{"formula": "CeSnO4", "sg": "P4/mmm", "case": "-1.5% biaxial strain in the (001) plane", "xc": "rVV10+U+SOC", "remark": "without LO-TO splitting", "highest zone-center phonon frequency [cm⁻¹]": 592}
{"formula": "Ti7Ge", "sg": "Pm-3", "case": "on the lattice of V7Ge", "xc": "HSE", "remark": "without LO-TO splitting", "highest zone-center phonon frequency [cm⁻¹]": 333}
{"formula": "SeOF2", "sg": "P1", "case": "at 2 GPa", "xc": "r2SCAN+D3(BJ)", "remark": "without LO-TO splitting", "highest zone-center phonon frequency [cm⁻¹]": 1006}
{"formula": "Os6AlSi", "sg": "P4/mmm", "case": "on the lattice of Ni6AlSi", "xc": "HSE", "remark": "without LO-TO splitting", "highest zone-center phonon frequency [cm⁻¹]": 475}
{"formula": "Sn2PbSiO8", "sg": "Cmmm", "xc": "GGA-PBEsol", "remark": "without LO-TO splitting", "highest zone-center phonon frequency [cm⁻¹]": 756}
{"formula": "TiAgAl3", "sg": "P3m1", "xc": "PET-MAD-S 1.6 (machine-learned potential)", "remark": "without LO-TO splitting", "highest zone-center phonon frequency [cm⁻¹]": 354}
{"formula": "Mg2Cd3ZnS6", "sg": "P-4m2", "xc": "r²SCAN", "remark": "without LO-TO splitting", "highest zone-center phonon frequency [cm⁻¹]": 398}
{"formula": "TiMoAuAl", "sg": "Pmmm", "xc": "GGA-PBEsol", "remark": "without LO-TO splitting", "highest zone-center phonon frequency [cm⁻¹]": 313}